Cs4CuAg3Po4 (space group I-42m) by r2SCAN meta-GGA (remark: doubtful: the cell and its end members may not have kept one structure) -> energy of mixing ΔE_mix (reference states: CsAgPo and CsCuPo, both in space group P4/nmm) 5.986 meV atom⁻¹
tetragonal Cs2CuAgPo2 (space group P-4m2) by r2SCAN+D3(BJ)-ATM (remark: doubtful: the cell and its end members may not have kept one structure) -> energy of mixing ΔE_mix (reference states: CsAgPo and CsCuPo, both in space group P4/nmm) 21.02 meV atom⁻¹